Computed values

BaSi(PO4)2 (C2/m) | DFT-r2SCAN | closest P–O contact distance: 1.52 Å | closest Si–O contact distance: 1.73 Å | closest Ba–O contact distance: 2.77 Å
HfTiN (Cmmm) | DFT-r2SCAN | closest Ti–N contact distance: 2.10 Å | closest Hf–N contact distance: 2.19 Å
cubic BaSnO3 (Pm-3m) | DFT-r2SCAN | closest Sn–O contact distance: 2.07 Å | closest Ba–O contact distance: 2.92 Å
bcc niobium | DFT-r2SCAN | closest Nb–Nb contact distance: 2.86 Å
double perovskite Ba2MnReO6 | r2SCAN+U | closest Re–O contact distance: 1.92 Å | closest Mn–O contact distance: 2.17 Å | closest Ba–O contact distance: 2.90 Å
Th2Pd2In (P4/mbm) | DFT-r2SCAN | closest Pd–Pd contact distance: 2.86 Å | closest Th–Pd contact distance: 2.92 Å | closest Pd–In contact distance: 3.10 Å
β-silicon nitride | DFT-r2SCAN | closest Si–N contact distance: 1.73 Å
BaV8O16 (P-1) | DFT-r2SCAN | closest V–O contact distance: 1.84 Å | closest Ba–O contact distance: 2.88 Å
tantalum tetratelluride (P4/ncc) | r2SCAN+rVV10 | closest Ta–Te contact distance: 2.80 Å
Ti4Ta2C5 (C2/m) | DFT-r2SCAN | closest Ta–C contact distance: 2.06 Å | closest Ti–C contact distance: 2.08 Å
Sb3SI4Cl3 (P3m1) | r2SCAN+rVV10 | closest Sb–S contact distance: 2.64 Å | closest Sb–Cl contact distance: 2.69 Å | closest Sb–I contact distance: 3.03 Å
ordered In0.125Ga0.875As (F-43m) | DFT-r2SCAN | closest Ga–As contact distance: 2.45 Å | closest In–As contact distance: 2.57 Å
double perovskite Ba2CoWO6 | r2SCAN+U | closest W–O contact distance: 1.93 Å | closest Co–O contact distance: 2.13 Å | closest Ba–O contact distance: 2.87 Å
NbH (Cccm) | DFT-r2SCAN | closest Nb–H contact distance: 1.93 Å
barium metavanadate (C222) | DFT-r2SCAN | closest V–O contact distance: 1.63 Å | closest Ba–O contact distance: 2.74 Å
cadmium chloride (P-3m1) | r2SCAN+rVV10 | closest Cd–Cl contact distance: 2.64 Å
MgNiGe (Pnma) | DFT-r2SCAN | closest Ni–Ge contact distance: 2.37 Å | closest Mg–Ni contact distance: 2.73 Å
Zn2PN3 (Cmc21) | DFT-r2SCAN | closest P–N contact distance: 1.61 Å | closest Zn–N contact distance: 2.00 Å
InSe2 (C2/m) | r2SCAN+rVV10 | closest Se–Se contact distance: 2.36 Å | closest In–Se contact distance: 2.65 Å
Ti5VC6 (C2/m) | DFT-r2SCAN | closest V–C contact distance: 2.12 Å | closest Ti–C contact distance: 2.15 Å
copper molybdate-III (P-1) | DFT-r2SCAN | closest Mo–O contact distance: 1.76 Å | closest Cu–O contact distance: 1.93 Å
TiTa2S6 (C2/m) | r2SCAN+rVV10 | closest Ta–S contact distance: 2.42 Å | closest Ti–S contact distance: 2.44 Å
TaIrSe4 (Pmn21) | r2SCAN+rVV10 | closest Ta–Se contact distance: 2.45 Å | closest Ir–Se contact distance: 2.49 Å
Ti2NbC2 (C2/c) | DFT-r2SCAN | closest Ti–C contact distance: 2.11 Å | closest Nb–C contact distance: 2.12 Å